DFT results

Ga-doped Si with a doping level of 10^20.47 cm⁻³ and a growth temperature of 1200 °C by r2SCAN -> log₁₀ of the valence-band hole concentration in cm⁻³ 20.47, base-10 logarithm of the compensating charge per cubic centimeter 14.66, supersaturation expressed as a chemical potential difference -0.0254 eV
Li3GaGeO5 [C2/m, monoclinic] by HSE06 hybrid DFT -> computed smallest direct band-gap energy Eg,dir 5.91 eV
lithium beryllium silicate [Pc, monoclinic] by r2SCAN meta-GGA -> density 2.72 g/cc, decomposition energy (negative if stable) -36 meV per atom, cohesive energy per atom 5.70 eV per atom [experimental value: density = 2.688 g/cm³ (liberite)]
InP: the InP(110) surface with 2 O and 1 S added, structure 0086aa by PBEsol -> energy relative to the starting structure -3.78 eV